First-principles data

SnTa3 (#129) by r²SCAN => incompressibility 166 GPa
Rb2AgSbTe4 (Fddd) by r2SCAN+rVV10 => incompressibility 19 GPa
Ta6B4C5 (#12) by r²SCAN => incompressibility 319 GPa
cubic perovskite NbSrO3 by r²SCAN => incompressibility 190 GPa
Ca2As2O7 (#2) by r²SCAN => incompressibility 91 GPa
Sm2Sr21O24 (#10) by r²SCAN => incompressibility 93 GPa
PtMn3B4 (#47) by r²SCAN => incompressibility 193 GPa
Rb5SiO5H (#12) by r²SCAN => incompressibility 33 GPa